r2SCAN+D4 predicts that Al7As2PSb4 [R3m] (external pressure of 6 GPa) has a volume of 24.0 Å³/atom.
SevenNet-l3i5 (machine-learned potential) predicts that Ag3Au2 [P2/m] has a compression modulus of 110 GPa.
hybrid DFT (HSE06) predicts that Pb3SnS4 [C2/c] has a calculated minimum direct energy gap of 0.546 eV.
DFT (r2SCAN) gives B3Fe2Ni [R32] (lattice fixed to that of Fe2RuB3) a mean NN distance of 2.070 angstrom and an average of the 6 shortest interatomic distances from the Ni site of 2.101 angstrom.